Formula, Space group, System, Theory, Computed band gap [eV]
AgPd2AuGe2, "P3m1, #156", -, PBEsol, 0.0
MgVPCl, "P4/mmm, #123", -0.75% biaxial strain in the (001) plane, LDA (VWN), 0.0